First-principles data

formula, space group, case, theory, remark, result
defect chalcopyrite CdGa2Se4, I-4, -, DFT-PBE, -, G_VRH 18.58 GPa; Young's modulus (Voigt–Reuss–Hill average) 46.65 GPa; elastic stiffness constant C11 47.42 GPa; elastic stiffness constant C12 20.13 GPa; elastic stiffness constant C13 25.87 GPa
MnNbP2, P-3m1, -, PET-OMat-S (machine-learned potential), -, G_VRH 90.25 GPa; Young's modulus (Voigt–Reuss–Hill average) 222.9 GPa; elastic stiffness constant C11 183.1 GPa; elastic stiffness constant C12 67.72 GPa; elastic stiffness constant C13 137.9 GPa; elastic stiffness constant C33 349.6 GPa
W4MoC5, Cm, -, MACE-MPA-0 (machine-learned potential), -, G_VRH 232.6 GPa; Young's modulus (Voigt–Reuss–Hill average) 598.0 GPa; Poisson's ratio from the Hill-averaged bulk and shear moduli 0.286; polycrystalline P-wave velocity 7.327 km s⁻¹; transverse elastic wave velocity in the polycrystal 4.012 km s⁻¹; Debye temperature from elastic constants 613.2 K
PbSiGe2, P-4m2, -, DFT-PBEsol, "doubtful: differences from other cells or methods may come from unequal k-meshes, smearings or other settings", G_VRH 29.75 GPa; Young's modulus (Voigt–Reuss–Hill average) 75.87 GPa; elastic stiffness constant C11 99.10 GPa; elastic stiffness constant C12 29.07 GPa; elastic stiffness constant C13 41.07 GPa; elastic stiffness constant C33 85.33 GPa
InGa5P6, R3, -, SevenNet-0 (machine-learned potential), -, G_VRH 30.44 GPa; Young's modulus (Voigt–Reuss–Hill average) 80.11 GPa; elastic stiffness constant C11 113.4 GPa; elastic stiffness constant C12 54.06 GPa; elastic stiffness constant C13 47.48 GPa; elastic stiffness constant C33 127.8 GPa
PtIr3GeSi3, Pm, -, PET-OMat-S (machine-learned potential), -, G_VRH 79.44 GPa; Young's modulus (Voigt–Reuss–Hill average) 209.2 GPa
Fe6Cd2CN, P4/mmm, -, SevenNet-0 (machine-learned potential), -, G_VRH 61.82 GPa; Young's modulus (Voigt–Reuss–Hill average) 166.8 GPa; elastic stiffness constant C11 314.5 GPa; elastic stiffness constant C12 121.9 GPa; elastic stiffness constant C13 122.4 GPa; elastic stiffness constant C33 300.1 GPa
Ag3Zn3Sn2, Pmm2, -, PET-OMat-S (machine-learned potential), -, G_VRH 9.77 GPa; Young's modulus (Voigt–Reuss–Hill average) 27.77 GPa; Poisson's ratio from the Hill-averaged bulk and shear moduli 0.422; polycrystalline P-wave velocity 3.000 km s⁻¹; transverse elastic wave velocity in the polycrystal 1.102 km s⁻¹; Debye temperature from elastic constants 138.3 K
Sr6SnPbO2, Fm-3m, cell parameters taken from Ca6SnPbO2, DFT-PBE, -, G_VRH 56.92 GPa; Young's modulus (Voigt–Reuss–Hill average) 142.4 GPa; elastic stiffness constant C11 179.5 GPa; elastic stiffness constant C12 53.05 GPa; elastic stiffness constant C44 53.06 GPa; Poisson's ratio from the Hill-averaged bulk and shear moduli 0.251
In3GaAl2Sb6, P-4m2, -, MACE-MPA-0 (machine-learned potential), -, G_VRH 20.48 GPa; Young's modulus (Voigt–Reuss–Hill average) 53.43 GPa; elastic stiffness constant C11 79.04 GPa; elastic stiffness constant C12 20.02 GPa; elastic stiffness constant C13 37.40 GPa; elastic stiffness constant C33 62.56 GPa
Al2PBi, R-3m, -, SevenNet-l3i5 (machine-learned potential), -, G_VRH 24.69 GPa; Young's modulus (Voigt–Reuss–Hill average) 65.94 GPa; elastic stiffness constant C11 100.6 GPa; elastic stiffness constant C12 46.47 GPa; elastic stiffness constant C13 50.32 GPa; elastic stiffness constant C33 106.8 GPa
CdBi4Te7, P-3m1, -, GFN1-xTB (tight binding), -, G_VRH 19.27 GPa; Young's modulus (Voigt–Reuss–Hill average) 53.09 GPa; elastic stiffness constant C11 103.2 GPa; elastic stiffness constant C12 49.28 GPa; elastic stiffness constant C13 65.32 GPa; elastic stiffness constant C33 84.63 GPa
Fe2PtNi, Pmmm, -, SevenNet-l3i5 (machine-learned potential), doubtful: it relaxed to a cell whose proportions differ from the given one's by over 8%, G_VRH 68.36 GPa; Young's modulus (Voigt–Reuss–Hill average) 180.7 GPa; Poisson's ratio from the Hill-averaged bulk and shear moduli 0.322; polycrystalline P-wave velocity 4.691 km s⁻¹; transverse elastic wave velocity in the polycrystal 2.403 km s⁻¹; Debye temperature from elastic constants 342.4 K
Ba2ZrPbO6, Fm-3m, -, DFT-PBEsol, -, G_VRH 78.78 GPa; Young's modulus (Voigt–Reuss–Hill average) 199.4 GPa; elastic stiffness constant C11 264.4 GPa; elastic stiffness constant C12 80.38 GPa; elastic stiffness constant C44 71.01 GPa
Al2AsSb, P-4m2, -, PET-OMat-S (machine-learned potential), -, G_VRH 32.69 GPa; Young's modulus (Voigt–Reuss–Hill average) 82.32 GPa; elastic stiffness constant C11 107.3 GPa; elastic stiffness constant C12 22.56 GPa; elastic stiffness constant C13 41.98 GPa; elastic stiffness constant C33 84.57 GPa
inverse perovskite LiSrH3, Pm-3m, -, DFT (LDA), -, G_VRH 54.65 GPa; Young's modulus (Voigt–Reuss–Hill average) 120.7 GPa; elastic stiffness constant C11 126.2 GPa; elastic stiffness constant C12 13.22 GPa; elastic stiffness constant C44 53.46 GPa
Nd2ZnO4, I4/mmm, -, SevenNet-0 (machine-learned potential), -, G_VRH 50.18 GPa; Young's modulus (Voigt–Reuss–Hill average) 133.3 GPa; elastic stiffness constant C11 227.2 GPa; elastic stiffness constant C12 162.1 GPa; elastic stiffness constant C13 53.66 GPa; elastic stiffness constant C33 200.2 GPa
MgCd3S4, P3m1, -, MACE-MPA-0 (machine-learned potential), -, G_VRH 14.63 GPa; Young's modulus (Voigt–Reuss–Hill average) 40.05 GPa; elastic stiffness constant C11 72.07 GPa; elastic stiffness constant C12 46.25 GPa; elastic stiffness constant C13 34.96 GPa; elastic stiffness constant C33 82.00 GPa
Sn2TeS, P4/mmm, -, DFT-PBE, -, G_VRH 26.99 GPa; Young's modulus (Voigt–Reuss–Hill average) 67.47 GPa; elastic stiffness constant C11 80.96 GPa; elastic stiffness constant C12 46.27 GPa; elastic stiffness constant C13 8.41 GPa; elastic stiffness constant C33 117.0 GPa
Zn2HfSnO6, R3, -, SevenNet-l3i5+D3(BJ) (machine-learned potential), -, G_VRH 71.01 GPa; Young's modulus (Voigt–Reuss–Hill average) 187.3 GPa; elastic stiffness constant C11 291.7 GPa; elastic stiffness constant C12 142.2 GPa; elastic stiffness constant C13 118.2 GPa; elastic stiffness constant C33 228.5 GPa
ZrMoN2, P-3m1, -, PET-OMAD-S (machine-learned potential), -, G_VRH 183.5 GPa; Young's modulus (Voigt–Reuss–Hill average) 452.3 GPa; elastic stiffness constant C11 455.4 GPa; elastic stiffness constant C12 134.7 GPa; elastic stiffness constant C13 192.0 GPa; elastic stiffness constant C33 639.5 GPa
Li3NbS4, P-43m, cell parameters taken from Li3CrS4, DFT-r2SCAN, -, G_VRH 6.96 GPa; Young's modulus (Voigt–Reuss–Hill average) 18.19 GPa; elastic stiffness constant C11 40.01 GPa; elastic stiffness constant C12 3.37 GPa; elastic stiffness constant C44 3.15 GPa
CdHg4ZnS6, Cm, -, DFT-PBEsol, -, G_VRH 17.75 GPa; Young's modulus (Voigt–Reuss–Hill average) 48.66 GPa; Poisson's ratio from the Hill-averaged bulk and shear moduli 0.370; polycrystalline P-wave velocity 3.579 km s⁻¹; transverse elastic wave velocity in the polycrystal 1.623 km s⁻¹; Debye temperature from elastic constants 188.7 K
PdNi3Si4, Pm, -, GFN1-xTB (tight binding), doubtful: it relaxed to a cell whose proportions differ from the given one's by over 8%, G_VRH 27.19 GPa; Young's modulus (Voigt–Reuss–Hill average) 74.81 GPa; Poisson's ratio from the Hill-averaged bulk and shear moduli 0.376; polycrystalline P-wave velocity 4.895 km s⁻¹; transverse elastic wave velocity in the polycrystal 2.183 km s⁻¹; Debye temperature from elastic constants 301.7 K